DFT results

- YCsO$_{2}$ (P6$_{3}$/mmc, #194): the study of doping limits (r2SCAN, against HSE06's band edges) p-type Fermi level limit above E$_{v}$ 0.51 eV, CBM energy minus n-type Fermi-level pinning energy 0.99 eV